Simulation summary

With vdW-DF2, we obtain for an ultrathin sheet of ZrSnSe4 in P2/c, no. 13 (2L) an IP of 6.48 eV. With WC, we obtain for the (100) surface of Ga5PAs4 in I-4m2 (7.9 Å film) an IP of 5.00 eV.